Q: What does r²SCAN give for zirconium tantalum carbide (ZrTa₂C₃) (Immm)?
A: The nearest neighbours (Ta–C) is 2.24 Å and the nearest neighbours (Zr–C) is 2.27 Å.